First-principles data

Q: What does HSE06 with spin–orbit coupling give for In0.4375Ga0.5625As/In0.75Al0.25As on In0.5Al0.5As(001)?
A: The electron barrier from the first layer into the second is 0.167 eV, the hole barrier from the first layer into the second is 0.0692 eV, the calculated first layer's gap is 0.645 eV and the calculated second layer's gap is 0.881 eV.

Task: estimate the a dielectric-dependent hybrid with spin–orbit coupling result for PbTiO3/CaSnO3 on KTaO3(001) (remark: this method failed a lab check: barrier for electrons).
Answer: electron barrier from the first layer into the second 0.597 eV

Task: estimate the HSE06 with spin–orbit coupling result for an In0.1875Ga0.8125As0.25Sb0.75/Al0.75Ga0.25As0.0625Sb0.9375 heterostructure on a (001) GaSb substrate.
Answer: electron barrier from the first layer into the second 0.808 eV, hole barrier from the first layer into the second 0.290 eV, calculated first layer's gap 0.313 eV and calculated second layer's gap 1.41 eV

Q: What does HSE06 with spin–orbit coupling give for GaAs/AlAs on AlP(001)?
A: The electron barrier from the first layer into the second is -0.431 eV, the hole barrier from the first layer into the second is 0.627 eV, the calculated first layer's gap is 1.47 eV and the calculated second layer's gap is 1.67 eV.
In the lab, the interface of GaAs with AlAs shows a conduction band offset of 0.29 eV (AlAs's edge is the higher, 300 K) and a valence band offset of 0.44 eV (GaAs's edge is the higher, 300 K).